amorphous InGaZnO4 of low density (5.53 g/cm³), defect-free, quenched sample 5 by LAK ΔSCF on r2SCAN geometries (remark: such values missed their lab check; a learned potential made the glass) => shift in mean XPS binding energy difference (O 1s − In 3d), referenced to crystalline In$_2$O$_3$ 0.29 eV, avg. O 1s − Ga 2p BE separation shift (sample minus β-Ga$_2$O$_3$ crystal) -0.18 eV, shift in mean XPS binding energy difference (O 1s − Zn 2p), referenced to crystalline ZnO -0.24 eV